{"compound": "ordered OsGe0.25Si0.75", "space_group": "R3", "system": "+3% biaxial strain in the (11-20) plane", "method": "DFT (PBE)", "remark": "doubtful: the gap is so narrow that the bands may be inverted", "electron effective mass [m0]": 1.24}
{"compound": "ordered Mg0.5Zn0.5O", "space_group": "C2/m", "method": "DFT (PBEsol)", "electron effective mass [m0]": 0.27}
{"compound": "LaTaO4", "space_group": "P2/c", "system": "+2.25% shear strain between [001] and [010]", "method": "DFT (PBE)", "remark": "doubtful: the k-points may have missed a band edge, or a crossing of bands", "electron effective mass [m0]": 1.83}
{"compound": "HfZrO4", "space_group": "Pc", "system": "at 12 GPa", "method": "DFT (PBEsol)", "remark": "doubtful", "electron effective mass [m0]": 0.90}
{"compound": "Zn6S2Se3Te", "space_group": "Cm", "system": "-1.2% uniaxial strain along [010]", "method": "PBE+D3(BJ)", "electron effective mass [m0]": 0.12}
{"compound": "ordered MgSn0.5Si0.5N2", "space_group": "I-4", "method": "TASK", "electron effective mass [m0]": 0.32}
{"compound": "GeSi3O8", "space_group": "C2/m", "system": "+2% biaxial strain in the (100) plane, other dimensions held", "method": "DFT (PBE)", "electron effective mass [m0]": 0.38}
{"compound": "ordered Sc0.5In0.5N", "space_group": "Pmmn", "method": "DFT (PBE)", "electron effective mass [m0]": 0.24}